Simulation summary

Task: estimate the r2SCAN meta-GGA result for an O atom (bonded to 3 In; 3.58 Å from the defect) at an O vacancy with one H 2.8 Å away (charge -1; as H on metal; the missing O was bonded to 4 In; the metals nearest to the vacant site are In at 1.8 Å, In at 2.1 Å, In at 2.1 Å, In at 2.6 Å and In at 3.7 Å) in In2O3 in the amorphous state (remark: not checked against measurements; a learned potential made the glass; it may ionize in a larger cell; metals trap two of the electrons, and in HSE06 such forms are almost never as stable as charge +1; without the cell's charged background, about 0.2 eV higher per unit of positive charge; with the core hole its sign may differ).
Answer: initial-state O 1s core-level shift (CLS) from the mean O binding energy in the defect-free film -0.20 eV and ΔE_B(O 1s, initial state) with respect to the same site in the defect-free cell -0.10 eV

Q: What does r2SCAN meta-GGA give for an O atom (bonded to 1 In and 3 Zn; to 2 In and 2 Zn without the defect; 3.02 Å from the defect) at an O vacancy (charge +2; the missing O was bonded to 1 Ga and 3 Zn; nearest metals Zn at 2.3 Å, Zn at 2.4 Å, Zn at 2.6 Å, Ga at 3.0 Å and Zn at 3.4 Å) in amorphous 2:1:3 indium-gallium-zinc oxide (remark: not checked against measurements; a learned potential made the glass; without the cell's charged background, about 0.2 eV higher per unit of positive charge; with the core hole its sign may differ)?
A: The initial-state O 1s core-level shift (CLS) from the mean O binding energy in the defect-free film is -0.05 eV and the ΔE_B(O 1s, initial state) with respect to the same site in the defect-free cell is -0.14 eV.

Q: What does r2SCAN meta-GGA give for an O atom (bonded to 3 In and 1 Ga; 3.79 Å from the defect) at an O vacancy with one H 2.3 Å away (charge -1; as H on metal; the missing O was bonded to 3 In; the metals nearest to the vacant site are In at 1.3 Å, In at 2.0 Å, In at 2.5 Å, In at 3.7 Å and In at 3.8 Å) in amorphous In-Ga mixed oxide with a molar In-to-Ga ratio of 3:1 (remark: not checked against measurements; a learned potential made the glass; the structure isn't a minimum in HSE06; it may ionize in a larger cell; metals trap two of the electrons, and in HSE06 such forms are almost never as stable as charge +1; without the cell's charged background, about 0.2 eV higher per unit of positive charge; with the core hole its sign may differ)?
A: The initial-state O 1s core-level shift (CLS) from the mean O binding energy in the defect-free film is 0.08 eV and the ΔE_B(O 1s, initial state) with respect to the same site in the defect-free cell is -0.06 eV.

Task: estimate the r2SCAN meta-GGA result for an O atom (bonded to 4 Zn; 3.77 Å from the defect) at interstitial H (charge -1; as H on metal; nearest metals Zn at 1.6 Å, In at 1.9 Å, Ga at 3.4 Å, Zn at 3.5 Å and Zn at 3.5 Å) in amorphous 2:1:2 indium-gallium-zinc oxide (remark: not checked against measurements; a learned potential made the glass; usually not the lowest form at this charge; without the cell's charged background, about 0.2 eV higher per unit of positive charge; with the core hole its sign may differ).
Answer: initial-state O 1s core-level shift (CLS) from the mean O binding energy in the defect-free film 0.30 eV and ΔE_B(O 1s, initial state) with respect to the same site in the defect-free cell 0.02 eV

Q: What does r2SCAN meta-GGA give for an O atom (bonded to 3 Ga; 2.91 Å from the defect) at interstitial H (charge -1; as H on metal; nearest metals Ga at 1.5 Å, Ga at 2.2 Å, Ga at 2.7 Å, Ga at 2.8 Å and Ga at 2.9 Å) in amorphous Ga2O3 (remark: not checked against measurements; a learned potential made the glass; usually not the lowest form at this charge; without the cell's charged background, about 0.2 eV higher per unit of positive charge; with the core hole its sign may differ)?
A: The initial-state O 1s core-level shift (CLS) from the mean O binding energy in the defect-free film is 0.07 eV and the ΔE_B(O 1s, initial state) with respect to the same site in the defect-free cell is 0.31 eV.

Task: estimate the r2SCAN meta-GGA result for an O atom (bonded to 3 Ga; 2.76 Å from the defect) (the higher in shift of 2 such) at an O vacancy holding one H (charge -1; as H on metal; the missing O was bonded to 3 Ga; nearest metals Ga at 1.6 Å, Ga at 2.1 Å, Ga at 2.2 Å, Zn at 3.2 Å and Ga at 3.6 Å) in amorphous Ga-Zn mixed oxide with a molar Ga-to-Zn ratio of 5:1 (remark: not checked against measurements; a learned potential made the glass; metals trap two of the electrons; without the cell's charged background, about 0.2 eV higher per unit of positive charge; with the core hole its sign may differ).
Answer: initial-state O 1s core-level shift (CLS) from the mean O binding energy in the defect-free film 0.38 eV and ΔE_B(O 1s, initial state) with respect to the same site in the defect-free cell -0.19 eV

Task: estimate the r2SCAN meta-GGA result for an O atom (bonded to 2 In and 1 Zn; 3.59 Å from the defect) at an O vacancy holding two H (charge +2; as one H on metal and a hydroxyl; the missing O was bonded to 3 In; nearest metals In at 2.0 Å, In at 2.3 Å, In at 2.7 Å, Zn at 2.8 Å and In at 3.5 Å) in amorphous In-Zn mixed oxide with a molar In-to-Zn ratio of 5:1 (remark: not checked against measurements; a learned potential made the glass; without the cell's charged background, about 0.2 eV higher per unit of positive charge; with the core hole its sign may differ).
Answer: initial-state O 1s core-level shift (CLS) from the mean O binding energy in the defect-free film 0.16 eV and ΔE_B(O 1s, initial state) with respect to the same site in the defect-free cell -0.12 eV

Q: What does r2SCAN meta-GGA give for an O atom (bonded to 2 In and 2 Zn; 3.24 Å from the defect) at interstitial H (charge -1; as H on metal; nearest metals Zn at 1.7 Å, In at 1.9 Å, Zn at 2.5 Å, Ga at 2.9 Å and In at 3.2 Å) in amorphous 5:1:3 indium-gallium-zinc oxide (remark: not checked against measurements; a learned potential made the glass; usually not the lowest form at this charge; without the cell's charged background, about 0.2 eV higher per unit of positive charge; with the core hole its sign may differ)?
A: The initial-state O 1s core-level shift (CLS) from the mean O binding energy in the defect-free film is 0.12 eV and the ΔE_B(O 1s, initial state) with respect to the same site in the defect-free cell is -0.04 eV.

Task: estimate the r2SCAN meta-GGA result for an O atom (bonded to 1 In, 1 Ga and 1 Zn; 2.79 Å from the defect) at an O vacancy (charge +2; the missing O was bonded to 4 In; nearest metals In at 2.3 Å, In at 2.4 Å, In at 2.5 Å, In at 2.6 Å and Ga at 3.5 Å) in amorphous 3:1:2 indium-gallium-zinc oxide (remark: not checked against measurements; a learned potential made the glass; without the cell's charged background, about 0.2 eV higher per unit of positive charge; with the core hole its sign may differ).
Answer: initial-state O 1s core-level shift (CLS) from the mean O binding energy in the defect-free film 0.26 eV and ΔE_B(O 1s, initial state) with respect to the same site in the defect-free cell 0.54 eV

Q: What does r2SCAN meta-GGA give for an O atom (bonded to 3 Ga; 3.98 Å from the defect) at interstitial H (charge -1; as a hydroxyl; nearest metals Ga at 2.2 Å, Ga at 2.3 Å, In at 2.7 Å, Ga at 3.3 Å and Ga at 3.6 Å) in amorphous In-Ga mixed oxide with a molar In-to-Ga ratio of 1:5 (remark: not checked against measurements; a learned potential made the glass; the structure isn't a minimum in HSE06; it may ionize in a larger cell; metals trap two of the electrons, and in HSE06 such forms are almost never as stable as charge +1; without the cell's charged background, about 0.2 eV higher per unit of positive charge; with the core hole its sign may differ)?
A: The initial-state O 1s core-level shift (CLS) from the mean O binding energy in the defect-free film is 0.22 eV and the ΔE_B(O 1s, initial state) with respect to the same site in the defect-free cell is 0.05 eV.

Q: What does r2SCAN meta-GGA give for an O atom (bonded to 2 In and 1 Ga; 3.14 Å from the defect) at interstitial H (charge -1; as a hydroxyl; nearest metals Ga at 2.6 Å, In at 2.7 Å, In at 2.8 Å, In at 3.0 Å and In at 3.4 Å) in amorphous 3:2:1 indium-gallium-zinc oxide (remark: not checked against measurements; a learned potential made the glass; it may ionize in a larger cell; metals trap two of the electrons, and in HSE06 such forms are almost never as stable as charge +1; without the cell's charged background, about 0.2 eV higher per unit of positive charge; with the core hole its sign may differ)?
A: The initial-state O 1s core-level shift (CLS) from the mean O binding energy in the defect-free film is -0.19 eV and the ΔE_B(O 1s, initial state) with respect to the same site in the defect-free cell is -0.21 eV.

Q: What does r2SCAN meta-GGA give for an O atom (bonded to 4 Zn; 3.40 Å from the defect) at an O vacancy (charge +2; the missing O was bonded to 4 Zn; nearest metals Zn at 1.9 Å, Zn at 2.1 Å, Zn at 2.4 Å, Zn at 2.9 Å and Zn at 2.9 Å) in amorphous In-Zn oxide (In:Zn = 1:3) (remark: not checked against measurements; a learned potential made the glass; without the cell's charged background, about 0.2 eV higher per unit of positive charge; with the core hole its sign may differ)?
A: The initial-state O 1s core-level shift (CLS) from the mean O binding energy in the defect-free film is 0.33 eV and the ΔE_B(O 1s, initial state) with respect to the same site in the defect-free cell is 0.11 eV.

Task: estimate the r2SCAN meta-GGA result for an O atom (bonded to 3 Ga; 2.82 Å from the defect) at an O vacancy holding one H (charge +1; as H on metal; the missing O was bonded to 2 Ga and 1 Zn; nearest metals Ga at 1.7 Å, Zn at 2.0 Å, Ga at 2.9 Å, Zn at 3.1 Å and Ga at 3.4 Å) in amorphous Ga-Zn mixed oxide with a molar Ga-to-Zn ratio of 1:5 (remark: not checked against measurements; a learned potential made the glass; without the cell's charged background, about 0.2 eV higher per unit of positive charge; with the core hole its sign may differ).
Answer: initial-state O 1s core-level shift (CLS) from the mean O binding energy in the defect-free film 0.78 eV and ΔE_B(O 1s, initial state) with respect to the same site in the defect-free cell 0.44 eV

Q: What does r2SCAN meta-GGA give for an O atom (bonded to 2 In and 1 Ga; to 2 In and 2 Ga without the defect; 2.41 Å from the defect) at an O vacancy (charge 0; the missing O was bonded to 1 In and 2 Ga; nearest metals Ga at 1.6 Å, In at 1.7 Å, Ga at 2.2 Å, Zn at 2.9 Å and In at 3.1 Å) in amorphous 2:3:1 indium-gallium-zinc oxide (remark: not checked against measurements; a learned potential made the glass; with the core hole its sign may differ)?
A: The initial-state O 1s core-level shift (CLS) from the mean O binding energy in the defect-free film is 0.03 eV and the ΔE_B(O 1s, initial state) with respect to the same site in the defect-free cell is -0.05 eV.

Task: estimate the r2SCAN meta-GGA result for an O atom (bonded to 3 Ga; 2.51 Å from the defect) at an O vacancy with one H 2.8 Å away (charge -1; as H on metal; the missing O was bonded to 2 Ga and 1 Zn; the metals nearest to the vacant site are Ga at 1.5 Å, Ga at 1.5 Å, Zn at 2.6 Å, Ga at 3.5 Å and Zn at 3.5 Å) in amorphous Ga-Zn mixed oxide with a molar Ga-to-Zn ratio of 2:1 (remark: not checked against measurements; a learned potential made the glass; metals trap two of the electrons; without the cell's charged background, about 0.2 eV higher per unit of positive charge; with the core hole its sign may differ).
Answer: initial-state O 1s core-level shift (CLS) from the mean O binding energy in the defect-free film -0.15 eV and ΔE_B(O 1s, initial state) with respect to the same site in the defect-free cell -0.72 eV

Q: What does r2SCAN meta-GGA give for an O atom (bonded to 2 In and 1 Ga; to 3 In and 1 Ga without the defect; 2.78 Å from the defect) at an O vacancy with one H 2.6 Å away (charge -1; as H on metal; the missing O was bonded to 3 In and 1 Ga; the metals nearest to the vacant site are In at 1.7 Å, Ga at 2.2 Å, In at 2.2 Å, Ga at 2.5 Å and Ga at 3.5 Å) in amorphous In-Ga mixed oxide with a molar In-to-Ga ratio of 2:1 (remark: not checked against measurements; a learned potential made the glass; metals trap two of the electrons, and in HSE06 such forms are almost never as stable as charge +1; without the cell's charged background, about 0.2 eV higher per unit of positive charge; with the core hole its sign may differ)?
A: The initial-state O 1s core-level shift (CLS) from the mean O binding energy in the defect-free film is 0.03 eV and the ΔE_B(O 1s, initial state) with respect to the same site in the defect-free cell is -0.36 eV.

Q: What does r2SCAN meta-GGA give for an O atom (bonded to 2 In and 2 Zn; 3.64 Å from the defect) at interstitial H (charge +1; as a hydroxyl; nearest metals In at 2.5 Å, In at 2.5 Å, In at 2.6 Å, In at 2.7 Å and In at 3.5 Å) in amorphous In-Zn mixed oxide with a molar In-to-Zn ratio of 1:2 (remark: not checked against measurements; a learned potential made the glass; includes a lasting rearrangement of the glass; without the cell's charged background, about 0.2 eV higher per unit of positive charge; with the core hole its sign may differ)?
A: The initial-state O 1s core-level shift (CLS) from the mean O binding energy in the defect-free film is 0.58 eV and the ΔE_B(O 1s, initial state) with respect to the same site in the defect-free cell is 0.15 eV.

Task: estimate the r2SCAN meta-GGA result for an O atom (bonded to 3 In and 1 Zn; 3.88 Å from the defect) at interstitial H (charge -1; as H on metal; nearest metals In at 1.8 Å, In at 1.9 Å, In at 3.0 Å, In at 3.4 Å and Zn at 3.7 Å) in amorphous In-Zn mixed oxide with a molar In-to-Zn ratio of 2:1 (remark: not checked against measurements; a learned potential made the glass; usually not the lowest form at this charge; includes a lasting rearrangement of the glass; without the cell's charged background, about 0.2 eV higher per unit of positive charge; with the core hole its sign may differ).
Answer: initial-state O 1s core-level shift (CLS) from the mean O binding energy in the defect-free film 0.46 eV and ΔE_B(O 1s, initial state) with respect to the same site in the defect-free cell -0.04 eV

Task: estimate the r2SCAN meta-GGA result for an O atom (bonded to 2 Ga and 1 Zn; 2.62 Å from the defect) at interstitial H (charge -1; as a hydroxyl; nearest metals Ga at 2.5 Å, Ga at 2.6 Å, Zn at 2.6 Å, Zn at 2.9 Å and Zn at 3.4 Å) in amorphous Ga-Zn mixed oxide with a molar Ga-to-Zn ratio of 1:1 (remark: not checked against measurements; a learned potential made the glass; metals trap two of the electrons; includes a lasting rearrangement of the glass; without the cell's charged background, about 0.2 eV higher per unit of positive charge; with the core hole its sign may differ).
Answer: initial-state O 1s core-level shift (CLS) from the mean O binding energy in the defect-free film 0.20 eV and ΔE_B(O 1s, initial state) with respect to the same site in the defect-free cell 0.22 eV

Task: estimate the r2SCAN meta-GGA result for an O atom (bonded to 1 Ga and 2 Zn; 3.61 Å from the defect) at an O vacancy holding one H (charge +1; as H on metal; the missing O was bonded to 2 In and 2 Zn; nearest metals Zn at 1.9 Å, In at 2.0 Å, Zn at 2.3 Å, In at 2.4 Å and Ga at 3.4 Å) in InGaZnO4 quenched into the amorphous state at 3 K ps⁻¹ (remark: not checked against measurements; a learned potential made the glass; without the cell's charged background, about 0.2 eV higher per unit of positive charge; with the core hole its sign may differ).
Answer: initial-state O 1s core-level shift (CLS) from the mean O binding energy in the defect-free film -0.23 eV and ΔE_B(O 1s, initial state) with respect to the same site in the defect-free cell 0.00 eV

Task: estimate the r2SCAN meta-GGA result for an O atom (bonded to 1 Ga and 2 Zn; 3.66 Å from the defect) at an O vacancy holding one H (charge -1; as H on metal; the missing O was bonded to 1 Ga and 3 Zn; nearest metals Zn at 1.5 Å, Ga at 1.7 Å, Zn at 2.0 Å, Zn at 2.3 Å and Ga at 3.4 Å) in amorphous In-Ga-Zn oxide (In:Ga:Zn = 1:3:6) (remark: not checked against measurements; a learned potential made the glass; metals trap two of the electrons, and in HSE06 such forms are almost never as stable as charge +1; without the cell's charged background, about 0.2 eV higher per unit of positive charge; with the core hole its sign may differ).
Answer: initial-state O 1s core-level shift (CLS) from the mean O binding energy in the defect-free film -0.15 eV and ΔE_B(O 1s, initial state) with respect to the same site in the defect-free cell 0.05 eV

Q: What does r2SCAN meta-GGA give for an O atom (neighbours Ga at 1.84 Å (which has 4 O), Ga at 1.87 Å (5 O), In at 2.19 Å (5 O)) in amorphous In-Ga-Zn oxide (In:Ga:Zn = 1:4:1) (defect-free, quenched sample 4) (remark: not checked against measurements; a learned potential made the glass)?
A: The initial-state O 1s core-level shift (CLS) from the mean O binding energy in the defect-free film is 0.06 eV.

Task: estimate the r2SCAN meta-GGA result for an O atom (bonded to 4 Zn; 3.41 Å from the defect) (the lower in shift of 2 such) at interstitial H (charge +1; as a hydroxyl; nearest metals Zn at 2.2 Å, Zn at 2.4 Å, Zn at 2.6 Å, Zn at 2.7 Å and In at 2.8 Å) in amorphous In-Zn mixed oxide with a molar In-to-Zn ratio of 1:5 (remark: not checked against measurements; a learned potential made the glass; without the cell's charged background, about 0.2 eV higher per unit of positive charge; with the core hole its sign may differ).
Answer: initial-state O 1s core-level shift (CLS) from the mean O binding energy in the defect-free film -0.41 eV and ΔE_B(O 1s, initial state) with respect to the same site in the defect-free cell -0.04 eV

Task: estimate the r2SCAN meta-GGA result for an O atom (bonded to 1 In and 2 Ga; 3.16 Å from the defect) (the higher in shift of 2 such) at interstitial H (charge +1; as a hydroxyl; nearest metals Ga at 2.5 Å, In at 2.9 Å, In at 2.9 Å, Ga at 3.0 Å and Ga at 3.2 Å) in amorphous In-Ga mixed oxide with a molar In-to-Ga ratio of 1:2 (remark: not checked against measurements; a learned potential made the glass; the structure isn't a minimum in HSE06; without the cell's charged background, about 0.2 eV higher per unit of positive charge; with the core hole its sign may differ).
Answer: initial-state O 1s core-level shift (CLS) from the mean O binding energy in the defect-free film 0.33 eV and ΔE_B(O 1s, initial state) with respect to the same site in the defect-free cell 0.01 eV